At the r2SCAN+rVV10 level, benzene adsorbed on diamond(100)-(2×1), with one H on each dimer atom (coverage 0.99 per nm², intact) shows a shortest non-bonded adsorbate C to surface H distance of 2.81 angstrom.
According to r2SCAN+rVV10, C2H4 adsorbed on 4H-SiC(0001) with monolayer H termination of the top Si atoms (coverage 1.02 per nm², intact) has a shortest non-bonded adsorbate C to surface H distance of 3.00 angstrom, a largest Δr(C–H) upon adsorption of 0.001 angstrom and a largest-magnitude change in C-C bond length on adsorption (signed) of 0.000 angstrom.
According to r2SCAN+rVV10, Zr(NEtMe)4 adsorbed on TiN(111), with a full layer of O in the places of the next N, and H on one O in three (coverage 0.62 per nm², intact) (remark: an idealized termination; at best metastable, as a reacted form is lower in r2SCAN+rVV10) has a shortest non-bonded adsorbate C to surface H distance of 2.19 angstrom and a largest Δr(Zr–N) upon adsorption of 0.020 angstrom.
According to r2SCAN+rVV10, Pt(MeCp)Me3 adsorbed on amorphous InGaZnO4 with 6.9 OH per nm² (coverage 0.86 per nm², intact) (remark: one small patch, and a learned potential made the glass; the surface is metastable, as it has a lower form) has a shortest non-bonded adsorbate C to surface H distance of 2.22 angstrom, a largest Δr(Pt–C) upon adsorption of -0.036 angstrom and a largest-magnitude change in C-C bond length on adsorption (signed) of 0.013 angstrom.